First-principles data

DFT-HSE06 predicts that interstitial H near the interface of monoclinic ZrO2(001) on amorphous SiO2 (0.1 Å into the amorphous SiO2 from interface 1, bonded to 1 O at charge +1, bonded to 1 Si + 1 Zr at charge -1) (remark: one site in one model; a metastable level; the H stays a proton, with its electrons on the stack's own atoms; a charge may be bound only by the small cell; this method missed its lab check) has a 0/-1 transition energy with respect to the valence-band top of monoclinic ZrO₂ of 3.71 eV, an E_CBM(monoclinic ZrO₂) − ε(0/-1) of 1.50 eV, a 0/-1 CTL referenced to the VBM of amorphous SiO₂ of 4.24 eV and a conduction band minimum of amorphous SiO₂ minus the (0/-1) charge transition level of 3.23 eV.